Simulation summary

When TiSi3O8 (P-3m1) (P3m1 order with 20% unlike pairs) is calculated with PBE (remark: doubtful: it includes the strain energy of another functional's geometry), the energy measured from that of the P3m1 ordering with an unlike-pair fraction of 50% is 16.75 meV/atom.